Simulation summary

With DFT-r2SCAN, we obtain for the V_Rh–C complex in orthorhombic RhSi (rhodium monosilicide) (Pnma, #62) (C next to 4 Si and 1 Rh, host Si displaced off the lattice sites) (remark: not checked against measurements) a binding energy of interstitial C to the vacancy (positive if they attract, without zero-point energy) of 1.75 eV and a binding energy of interstitial C to the vacancy (positive if they attract, with zero-point energy) of 1.75 eV.